Simulation summary

Compound & System & Method & Remark & Result \\
\hline
BH$_2$* on Cl-precovered Mo(110), 5.3 Cl nm⁻² & slab area 1.12 × 10⁻¹⁴ cm² per cell & RPBE//rev-vdW-DF2 & the same calculation in rev-vdW-DF2 missed its lab check on clean surfaces; the layer rearranges into a higher form than its reference, and a lower one may exist & E$_f$ (vs. BH$_3$(g), H$_2$(g)) -1.61 eV; ΔΔE_ads vs. clean surface (positive = weaker binding) 0.44 eV \\
CH$_3$O adsorbed on the Ru(10-11) surface & - & r²SCAN+rVV10//rev-vdW-DF2 & the same calculation in rev-vdW-DF2 missed its lab check & ΔE$_{form}$ with CH$_4$, H$_2$O and H$_2$ gases as the energy reference 0.04 eV \\
Ni(CH2CHCH2)Cp adsorbed on Ni/Si-terminated NiSi(111) & - & rev-vdW-DF2 & this method missed its lab check & formation energy (against Ni(CH2CHCH2)Cp(g)) -1.93 eV; E$_f$ [reference phases: Ni(s), CH$_4$(g), H$_2$(g)] 7.88 eV \\
Al/Sc-terminated Al$_3$Sc(111) surface with adsorbed Al(CH$_3$CH(CH$_2$)CH$_3$)I & - & RPBE//rev-vdW-DF2 & the same calculation in rev-vdW-DF2 missed its lab check & formation energy w.r.t. Al(s) + CH$_4$(g) + HI(g) + H$_2$(g) 1.50 eV \\
Al(CH$_3$)Cl adsorbed on the Rh(211) surface & - & optB88-vdW//rev-vdW-DF2 & the same calculation in rev-vdW-DF2 missed its lab check; some starts fell apart, so it may be short-lived & formation energy w.r.t. Al(s) + CH$_4$(g) + HCl(g) + H$_2$(g) -3.18 eV \\
F on O's site in amorphous In-Ga oxide (In:Ga = 1:5) & at an O site originally bonded to Ga at 1.84 Å, Ga at 1.87 Å, In at 2.09 Å, Fermi level at the conduction band minimum, against ½F2 and ½O2 & HSE06 (relaxed in HSE06) & a learned potential made the glass; not checked against measurements; one site in one model; includes a lasting rearrangement of the glass & defect formation energy E^f[X^q] for q = +1 -0.30 eV \\
interstitial oxygen in amorphous indium gallium zinc oxide (In:Ga:Zn = 1:2:1) & at a site where it rests at charge 0 as a peroxide ion, with O bonded to Ga at 1.91 Å, Ga at 2.11 Å, and O bonded to Ga at 1.95 Å, Zn at 2.03 Å, Fermi level at the conduction band minimum, against ½O2 & HSE06 (relaxed in HSE06) & a learned potential made the glass; not checked against measurements, and a related check on crystals missed; one site in one model & defect formation energy E^f[X^q] for q = 0 0.74 eV \\
near-interface Ge vacancy in SiO$_2$/Si$_{0.75}$Ge$_{0.25}$(001) (Si$_{0.75}$Ge$_{0.25}$ pseudomorphic to Si) & 2.1 Å into the Si0.75Ge0.25 from interface 1, at a site bonded to 1 Ge + 3 Si, Fermi level at the VBM of Si0.75Ge0.25, against Ge & DFT-r2SCAN & one site in one model; not checked against measurements & E^f (q = +1) 2.29 eV; E^f (q = -2) 2.97 eV \\
ring-C6 adsorbed on Si-terminated C54-TiSi2(111) & ring-C6: a ring of bare carbon atoms & rev-vdW-DF2 & this method missed its lab check; the surface itself rearranges & E$_f$ (vs. CH$_4$(g), H$_2$(g)) 10.65 eV \\
adsorbed CH$_3$CH$_2$CH$_2$C on Al/Ni-terminated NiAl(110) & - & optB88-vdW//rev-vdW-DF2 & the same calculation in rev-vdW-DF2 missed its lab check & E$_f$ (vs. CH$_4$(g), H$_2$(g)) 3.18 eV \\
Mo(PF$_3$)$_3$ on Si-terminated tetragonal MoSi$_2$(112) & - & rev-vdW-DF2 & this method missed its lab check & formation energy w.r.t. Mo(s) + HF(g) + PH$_3$(g) + H$_2$(g) -7.40 eV \\
an interstitial N2 molecule in amorphous In-Ga oxide (In:Ga = 1:2) & at a site beside a void where it rests at charge 0 as an N2 molecule, with N bonded to In at 2.56 Å, and N bonded to no metal, Fermi level at the conduction band minimum, against N2 gas & DFT-r2SCAN & a learned potential made the glass; not checked against measurements; without dispersion; one site in one model & defect formation energy E^f[X^q] for q = 0 0.95 eV \\
adsorbed CH$_3$C(CH)CH$_2$ on N/Ti-terminated TiN(100) & - & optB88-vdW//rev-vdW-DF2 & the same calculation in rev-vdW-DF2 missed its lab check & E$_f$ (vs. CH$_4$(g), H$_2$(g)) 4.19 eV \\
Ni(CH3N(CH3)CH2CHN(CH3)CH3)Cl2 adsorbed on Ni-terminated δ-Ni2Si(100) (axes b < a < c) & - & rev-vdW-DF2 & this method missed its lab check; some starts fell apart, so it may be short-lived & E$_{form}$ (ref. Ni(s), CH$_4$(g), NH$_3$(g), HCl(g), H$_2$(g)) 1.89 eV \\
adsorbed CH$_2$CHCH$_2$ on CoSi(100) (mixed Co/Si termination, SiCl precoverage 8.5 nm⁻²) & slab area 1.17 × 10⁻¹⁴ cm² per cell & RPBE//rev-vdW-DF2 & the same calculation in rev-vdW-DF2 missed its lab check on clean surfaces; the program warned about an electronic state; an adsorbed state may be short-lived; the search may have missed a lower arrangement of the layer & E$_f$ (vs. CH$_4$(g), H$_2$(g)) 4.61 eV \\
cyclo[CH$_2$CH$_2$CH$_2$CHCHCH](ads) on Mo$_3$Si(110), Si-terminated & - & r²SCAN+rVV10//rev-vdW-DF2 & the same calculation in rev-vdW-DF2 missed its lab check & E$_f$ (vs. CH$_4$(g), H$_2$(g)) 5.26 eV \\